InP [F-43m], Ca on In's site at the intrinsic stacking fault on (111), charge -1, relative to its site in the bulk on the polar fault's lower-energy side by HSE06 on r2SCAN geometries (VASP) (remark: not checked against measurements; uncertain by about 0.005 eV from the potential step across the fault) -> relative energy of the site with local hexagonal stacking 0.4 Å from the fault midplane on the cation-face side -0.059 eV, site energy at 3.0 Å from the fault center toward the anion face (hexagonal stacking) -0.036 eV
clean (100)-oriented TiN surface, pinacolborane adsorbed, lateral cell area: 1.16 nm² by transition-state theory on r2SCAN+rVV10 (remark: not checked against measurements) -> Arrhenius parameter Ea of molecular desorption at 250 °C 1.72 eV, log₁₀ of the Arrhenius prefactor for desorption of the intact molecule, in s⁻¹, at 250 °C 18.4, log10[k_des,mol (s⁻¹)] at 150 °C -2.1, log10[k_des,mol (s⁻¹)] at 250 °C 1.8, log10[k_des,mol (s⁻¹)] at 350 °C 4.5, log10[k_des,mol (s⁻¹)] at 450 °C 6.4
amorphous form of InGaZnO4, Zn atom (neighbours O at 1.90, 1.99, 1.99 and 2.00 Å; nearest metal Ga at 3.15 Å; 2.29 Å from the defect) at interstitial H (charge +1; as a hydroxyl; nearest metals Zn at 2.3 Å, Zn at 2.3 Å, Zn at 2.6 Å, Zn at 2.6 Å and In at 2.8 Å) by r2SCAN ΔSCF (remark: not checked against measurements; a learned potential made the glass; without the cell's charged background, about 0.2 eV higher per unit of positive charge) -> ΔBE(Zn 2p) relative to the Zn mean in the defect-free film -0.03 eV
cubic niobium metal [Im-3m], interstitial nitrogen atom by PBEsol + defect scattering theory -> residual resistivity per atomic percent in the dilute limit 4.56 μΩ cm per at.%
breaking of the Si-O bond in a cluster model of SiO2, SiF3-OSiH3, on reaction with H2F3⁻ in the aqueous phase, with 3 extra explicit water molecules and 1 M etchant, via an associative route by B3LYP-D4/C-PCM (remark: this method missed its lab check) -> Gibbs energy change at 25 °C on going from the structure at the foot of the ωB97M-V barrier to the one at its top 26.8 kJ/mol
the aqueous cleavage of the Si-Ge bond of SiHF2-GeH3 (a cluster model of SiGe) by F⁻, 3 further explicit waters, etchant at 1 mol/L, associative path by ωB97M-V/C-PCM//B3LYP-D4 (remark: this method missed its lab check; in ωB97M-V/SMD it lies below a neighboring minimum, so is no barrier from that side) -> Gibbs free energy of TS2 (Si–O bond formation) relative to the separated reactants at 25 °C 7.6 kJ/mol, ΔG(TS4) vs. separated reactants (2 H transfers, 25 °C) -3.2 kJ/mol
InF3(01-12), reaction In(CH3)2* + F* + CH4(g) → In(CH3)3* + HF(g) at a top In atom (originally bonded to 6 F), 1.17 nm² cell by ωB97M-V//r2SCAN+rVV10 (remark: not checked against measurements; a state may be metastable) -> ligand-uptake reaction energy 2.20 eV
orthorhombic Pca2_1 Hf0.5Zr0.5O2:La (6.25% of cation sites) with compensating vacancies on 1.56% and additional uncompensated vacancies on 1.56% of the O sites, no applied stress, one SQS realization with cell contents Hf15Zr15La2O62 by r2SCAN+rVV10 -> effective coordination of La atoms 6.2, mean bond length of lanthanum atoms 2.418 angstrom, effective coordination of Hf atoms 6.6, mean bond length of hafnium atoms 2.131 angstrom, effective coordination of Zr atoms 6.5, mean bond length of zirconium atoms 2.143 angstrom
the reaction cyclo[CCCH2CHCHCCHCH]* + O* → cyclo[CCCHCHCCHCHCH]* + OH* on Rh(111) by rev-vdW-DF2 (remark: not checked against measurements) -> ΔrE for separately adsorbed species -0.03 eV
bixbyite indium(III) oxide [Ia-3], calcium incorporated on the indium sublattice, charge -1, on the In site with 6 O at 2.18 Å, atom: O with 3 In at 2.09 to 2.20 Å and 1 Ca at 2.31 Å, 2.3 Å from the defect by r2SCAN meta-GGA -> ground-state Bader charge of O -1.31 e, change in O Bader charge relative to the perfect crystal -0.02 e
gaseous TiCl3(O2CH), name: trichloro(formato)titanium by binary-encounter-Bethe (BEB) theory on Hartree-Fock orbitals with an ωB97M-V threshold (remark: not checked against measurements; Hartree-Fock's electronic state may differ from DFT's) -> Maxwellian electron-impact ionization rate coefficient at Te = 2 eV 1.6e-16 m³/s, Maxwellian electron-impact ionization rate coefficient at Te = 3 eV 1.8e-15 m³/s, Maxwellian electron-impact ionization rate coefficient at Te = 5 eV 1.5e-14 m³/s, Maxwellian electron-impact ionization rate coefficient at Te = 10 eV 9.3e-14 m³/s
gas-phase ligand exchange Ti(N(CH3)2)3Cp + BH3 → TiH(N(CH3)2)2Cp + BH2N(CH3)2 by ωB97M-V//ωB97X-D3(BJ) (remark: not checked against measurements) -> TS enthalpy at 298 K relative to separated reactants (singlet pathway, step 2 of 2) -93.0 kJ/mol
atomic Si adsorbed on Mo(110) precovered with 16.9 Si per nm², 1.12 nm² cell by optB88-vdW//rev-vdW-DF2 (remark: the same calculation in rev-vdW-DF2 missed its lab check on clean surfaces) -> formation energy with SiH4(g) and H2(g) as reference states 0.21 eV, change in adsorption energy relative to the clean surface (positive = weaker binding) 1.27 eV
first transition state in the aqueous cleavage of the Si-N bond of Si(NHSiH3)3-NH2 (a cluster model of silicon nitride) by HF with H3O⁺, 3 further explicit waters, etchant at 1 mol/L, its parts already together, associative path; at this point: Si-F forms and 2 H transfers by B3LYP-D4/C-PCM -> interatomic distance r(Si-N) for the bond to the departing group 1.874 angstrom, imaginary frequency (absolute value) 128 1/cm, interatomic distance r(Si-F) for the developing bond 2.438 angstrom, angle θ between the incipient bond and the bond to the leaving group (LG) 174 degrees
rearranged form of amorphous SiO2 with OH, recoil ejection of H from the surface, PKA: outermost H with 1 H–O bond to the surface, direction: outward normal, cell: 1.45 nm², temperature: 0 K by r2SCAN meta-GGA (remark: not checked against measurements; a learned potential made the glass) -> unrelaxed binding energy of H (cost of removal as a neutral atom, all atoms fixed) 5.48 eV
exchange reaction MoO2Br2(g) + SiH2Cl2(g) → MoH(O)2Br(g) + SiHBrCl2(g) by transition-state theory with Eckart tunneling on ωB97M-V//ωB97X-D3(BJ) (remark: not checked against measurements) -> log10(k∞/cm³ molecule⁻¹ s⁻¹) at 100 °C -30.6, log10(k∞/cm³ molecule⁻¹ s⁻¹) at 200 °C -27.3, log10(k∞/cm³ molecule⁻¹ s⁻¹) at 300 °C -25.2, log10(k∞/cm³ molecule⁻¹ s⁻¹) at 400 °C -23.7
Ag substituted at the Ta position in non-crystalline TaC, averaged over sites by PBEsol on r2SCAN geometries (remark: not checked against measurements; a learned potential made the glass; other atoms move most in some hops; some hops don't start from their lowest state; only 2 sites gave a value; sites were chosen for an easy hop of the host's atom) -> energy barrier for hopping into an adjacent Ta vacancy 0.41 eV
HfO2 (polar orthorhombic Pca2₁) doped with La on 6.25% of the cation sublattice and charge-balanced by vacancies on 1.56% of O sites, (111)-oriented film at +2% biaxial strain, single Hf30La2O63 special quasirandom structure by HSE06 on r2SCAN+rVV10 geometries (remark: not checked against measurements) -> calculated bandgap (counting any defect levels) 5.10 eV
baddeleyite-type hafnia, barium incorporated on the hafnium sublattice, N↑ − N↓ equivalent to 1 μB at q = -1 and 0 μB at q = -2 by HSE06 hybrid DFT (remark: one charge is never the lowest (negative U); the host also self-traps holes; from an extrapolated curve; such barriers missed their lab check, and real ones can be far lower) -> Eb,p (classical, CC diagram, q = -2 before capture) 0.05 eV
gaseous AlH3(PMe3), name: trihydrido(trimethylphosphine)aluminium by B2GP-PLYP-D3(BJ)//ωB97X-D3(BJ) (remark: not checked against measurements; the ion is at best metastable; a dipole-bound anion wouldn't show in this basis) -> AEA to a weakly bound anionic complex of fragments -0.62 eV
Ru(0001) fully covered with fcc-site H, C atom (in C10H31N5Ta, which has no bond to the surface; bonded to 3 H and N; one of 10 alike) of reacted Ta(NMe2)5 (turned into C10H31N5Ta (with H from the slab, with no bond to the surface)), areal coverage of 0.99 per square nanometer by r2SCAN ΔSCF on r2SCAN+rVV10 geometries (remark: its lab check passed, but had no case like this; other products may be lower; the hole is probably overscreened in this small cell; a charge-transfer final state, so the main line may lie higher) -> C 1s core-level binding energy relative to EF (calibrated against one experimental peak) 286.67 eV
gaseous TiCl2(NMe2), name: dichloro(dimethylamido)titanium by binary-encounter-Bethe (BEB) theory on Hartree-Fock orbitals with an ωB97M-V threshold (remark: not checked against measurements; its ionization threshold is unsure; Hartree-Fock's electronic state may differ from DFT's) -> electron-impact total ionization cross section (TICS) at 8 eV 0.00367 Å², electron-impact total ionization cross section (TICS) at 10 eV 0.200 Å², electron-impact total ionization cross section (TICS) at 12 eV 0.468 Å², electron-impact total ionization cross section (TICS) at 15 eV 2.08 Å², electron-impact total ionization cross section (TICS) at 20 eV 5.86 Å², electron-impact total ionization cross section (TICS) at 30 eV 11.2 Å²
CSL Σ3 asymmetric tilt grain boundary (22-1)/(001), common axis [1-10], in fcc iridium by r2SCAN meta-GGA -> radius of the largest interstitial hole, to the nearest nucleus 2.07 angstrom
displacement of one H2O from aqueous [Ru(H2O)6]³⁺ by F⁻ to form [RuF(H2O)5]²⁺ by r2SCAN-D4/SMD//B3LYP-D4 with no outer waters (remark: the same calculation in ωB97M-V/SMD missed its lab check; the method's mean absolute error on like measurements is 8.8 log units) -> lg K for complex formation at 25 °C 23.4
a-Ga-Zn-O (cation ratio Ga:Zn = 5:1), O atom (bonded to 2 Ga and 1 Zn at 1.88 to 1.92 Å), melt-quench model no. 2, without defects by r2SCAN with semicore states (remark: such values missed their lab check; a learned potential made the glass) -> electric quadrupole coupling constant C_Q of the O-17 nucleus 3.93 MHz
rutile cell of 8 TiO2 formula units with 2 Ti replaced with Sc and 1 O atom removed, most stable configuration found, fully relaxed cell, orthorhombic Imm2, parent rutile axes with a ≤ b, monodomain, constant strain, T = 0 K by GGA-PBEsol (remark: the same calculation in r2SCAN+rVV10 missed its lab check; undoped rutile TiO2 comes out much too soft) -> c-axis relative permittivity between −1 and +1 MV/cm 41.2, c-axis induced polarization at E = 1 MV/cm 3.56 μC cm⁻², energy storage density at 1 MV/cm along c 1.78 J/cm³
a-Al2O3 with an OH site density of 7.2 sites/nm², reaction O-[C3H9Si]* + AlMe2(OiPr) → O-AlMe(OiPr)* + [C3H9Si]Me (AlMe2(OiPr) = isopropoxodimethylaluminium) at a full inhibitor layer of (dimethylamino)trimethylsilane (bound by SiMe3(NMe2) + H* → SiC3H9* + C2H7N; 2.7 per nm²), less one molecule per cell,, cell footprint 1.11 nm², gas pressure set to 10 Pa by transition-state theory on HSE06-D3(BJ)//r2SCAN+rVV10 (remark: not checked against measurements; a higher saddle may lie on the way; one patch of a glass that a learned potential made; the slab has a lower form; with estimated vibrations) -> log10 of net reaction events per site per second at 150 °C, disregarding competing reactions -10.9, log10 of net reaction events per site per second at 250 °C, disregarding competing reactions -6.3, log10 of net reaction events per site per second at 350 °C, disregarding competing reactions -3.2
monoclinic Nb2Se [C2/m], structure optimized with r2SCAN, axes chosen so that a > c > b by r2SCAN + Boltzmann transport with a constant mean free path (remark: this method missed its lab check) -> apparent carrier concentration from the magnitude of the mean Hall coefficient at 295 K 0.995 ×10²² cm⁻³, Hall mobility per nanometre of carrier mean free path (T = 295 K) 2.45 cm2/V·s
CH3N(CH2)CH2CH2N(CH3)CH3* → CH3N(CH)CH2CH2N(CH3)CH3* + H* on Al/Co-terminated CoAl(110) by harmonic transition-state theory on optB88-vdW//rev-vdW-DF2 (remark: the same calculation in rev-vdW-DF2 missed its lab check on barriers) -> log10(k1/s⁻¹), forward step, T = 200 °C 11.1, log10(k1/s⁻¹), forward step, T = 300 °C 11.5, log10(k1/s⁻¹), forward step, T = 400 °C 11.8, log10 of the reverse rate constant in s⁻¹ at 300 °C, per site at unit coverages 6.2
monoclinic HZO [Pc], complex formed by nitrogen incorporated on the oxygen sublattice and aluminum incorporated on the zirconium sublattice, ordered alloy, lowest-energy configuration for each charge state by HSE06 hybrid DFT (remark: the supercell may bias an open shell's anisotropy; not checked against measurements) -> change in formation energy per unit tensile biaxial strain in the (001) plane for charge state -1 with the Fermi level at the valence band maximum 37 meV/%, slope of defect formation energy vs. tensile strain, uniaxial stress along [100], charge -1, Fermi level at the valence band edge 2 meV/%
CH3CH2CH2CH3 adsorbed on Si-terminated C49-TiSi2(021) (axes a < c < b) by rev-vdW-DF2 (remark: this method missed its lab check) -> adsorbate binding energy (negative = attractive) -0.35 eV, formation energy with CH4(g) and H2(g) as reference states 1.60 eV
a free-standing (112) film of 8 cation layers cut from tetragonal (P42/nmc) ZrO2, indexed on a 3.6 × 3.6 × 5.2 Å cell, bare by r2SCAN+rVV10 (remark: not checked against measurements; it may have no barrier to the lower form; only metastable) -> interlayer spacing between cation layers 1 and 2 (numbered from the surface, averaged over both faces) 1.407 angstrom, interlayer spacing between cation layers 2 and 3 (numbered from the surface, averaged over both faces) 2.054 angstrom, interlayer spacing between cation layers 3 and 4 (numbered from the surface, averaged over both faces) 1.691 angstrom, interlayer spacing between cation layers 4 and 5 (numbered from the surface, averaged over both faces) 1.903 angstrom